Simulation summary

formula & space group & system & functional & remark & result & experiment \\
\hline
CdZnGeO4 & Cm & N substituting for O (site 4 of 8), 6.25% N & PBEsol0 & - & calculated largest energy gap near the Fermi level 2.492 eV; calculated highest occupied to lowest unoccupied eigenvalue gap 2.492 eV; cell spin magnetic moment 1 Bohr magnetons; maximum local spin moment 0.626 Bohr magnetons & - \\
CaY2Al9 & R-3m & neutral Y-on-Ca antisite, 48-atom cell, from the pure elements & PBEsol & - & E$_{form}$ -0.38 eV & - \\
RbKCaH4 & I4mm & - & PET-OMAD-S (machine-learned potential) & without LO-TO splitting & highest phonon wavenumber at q = 0 (without LO–TO splitting) 1218 cm-1 & - \\
monoclinic AsMo$_2$S$_2$ & P2$_1$/m & (010) face, 7.9-Å-thick slab & r²SCAN+rVV10 & - & WF 4.62 eV & - \\
Hf3Pt2PdZnIn2 & - & (010) film, about 13 Å thick ({10-10} on the underlying hexagonal axes), with Al for the outermost In & r²SCAN & - & calculated band gap E$_g$ 0.00 eV & - \\
monoclinic O$_8$Si$_2$SnZn$_2$ & C2/m & neutral antisite tin on the zinc sublattice, 26-site supercell & HISS & doubtful & calculated largest energy gap near the Fermi level 2.349 eV & - \\
tetragonal FePd$_4$Pt$_4$ & I4/mmm & - & MACE-MPA-0 (machine-learned potential) & - & cell volume per atom 15.2 Å³/atom & - \\
monoclinic BiO$_2$ & C2/c & (110) face, 10.7-Å-thick slab & r²SCAN & - & surface energy per unit area 1.03 J/m² & - \\
tetragonal AgAl$_2$Zr$_2$ & P4/mbm & - & r²SCAN & - & length of lattice vector a 6.658 Å; unit-cell edge length c 4.308 Å; ρ$_{calc}$ 5.988 g/cm3; average nearest-neighbor distance 2.692 Å; minimum nearest-neighbour distance 2.583 Å & - \\
monoclinic LaNa$_2$SbTe$_4$ & P2/m & - & PBEsol & - & compression modulus 30 GPa & - \\
monoclinic PbSe$_5$Sn$_4$ & C2/m & - & LAK & doubtful: it includes the strain energy of another functional's geometry & formation energy -0.37 eV/atom & - \\
tetragonal Al$_3$Ga$_4$P$_7$ & I$\bar{4}$m2 & - & PET-OMat-S (machine-learned potential) & - & compression modulus 78 GPa & - \\
Mn5Si3-type Si$_3$Zr$_5$ & P6$_3$/mcm & arsenic substitutional on silicon, 1 of 12 replaced & LDA & - & density of states within about 0.4 eV of the Fermi energy 0.557 states/eV per atom & - \\
rhombohedral ordered NiTe$_{0.5}$Se$_{1.5}$ & R$\bar{3}$m & - & PBEsol+DMFT & - & maximum long-time d-shell magnetic moment in the paramagnetic phase 0.100 Bohr magnetons; maximum short-time (τ = 0) d-shell moment 1.083 Bohr magnetons; quasiparticle mass renormalisation 1.117 & - \\
AlB2-type B$_2$Hf & - & (11$\bar{2}$0) face, 6.3-Å-thick slab & r²SCAN & - & calculated band gap E$_g$ 0.00 eV & bulk B2Hf (P6/mmm): band gap = 0 eV (a metal, no gap) \\
tetragonal Au$_4$Ga$_3$InSr$_2$ & P$\bar{4}$m2 & neutral strontium vacancy, 30-site supercell & PBEsol & - & density of states within about 0.4 eV of the Fermi energy 0.451 states/eV per atom & - \\